Simulation summary

At the r²SCAN level, the Y-Ru-Al compound YRu2Al10 [No. 63] shows a mean Bader basin volume (Y) of 15.7 Å³, a mean Bader basin volume (Ru) of 37.8 Å³ and a mean Bader basin volume (Al) of 11.8 Å³. According to r²SCAN, Ca2Ni3AlAs4 [P-4m2] has a mean Bader basin volume (Ca) of 13.2 Å³, a mean Bader basin volume (Ni) of 14.4 Å³, a mean Bader basin volume (Al) of 7.5 Å³ and a mean Bader basin volume (As) of 22.9 Å³. At the r²SCAN level, YCeO2S [No. 156] shows a mean Bader basin volume (Ce) of 18.3 Å³, a mean Bader basin volume (Y) of 13.4 Å³, a mean Bader basin volume (O) of 14.6 Å³ and a mean Bader basin volume (S) of 27.7 Å³. According to r²SCAN, the Pd-Hf-Ga compound Pd2HfGa [No. 194] has a mean Bader basin volume (Pd) of 19.4 Å³, a mean Bader basin volume (Hf) of 14.0 Å³ and a mean Bader basin volume (Ga) of 14.4 Å³. According to r²SCAN, the W-Mn-Pt compound WMnPt6 [No. 123] has a mean Bader basin volume (W) of 12.4 Å³, a mean Bader basin volume (Mn) of 10.0 Å³ and a mean Bader basin volume (Pt) of 16.5 Å³. At the r²SCAN level, Fe2Ni4Al27 [P1] shows a mean Bader basin volume (Fe) of 33.6 Å³, a mean Bader basin volume (Ni) of 30.1 Å³ and a mean Bader basin volume (Al) of 11.2 Å³. According to r²SCAN, holmium rhenium silicide (Ho2Re3Si5) [No. 128] has a mean Bader basin volume (Ho) of 15.2 Å³, a mean Bader basin volume (Re) of 19.5 Å³ and a mean Bader basin volume (Si) of 15.0 Å³. At the r2SCAN+U level, MgCoFe4O8 [R3m] shows a mean Bader basin volume (Mg) of 4.4 Å³, a mean Bader basin volume (Co) of 10.9 Å³, a mean Bader basin volume (Fe) of 8.0 Å³ and a mean Bader basin volume (O) of 12.7 Å³.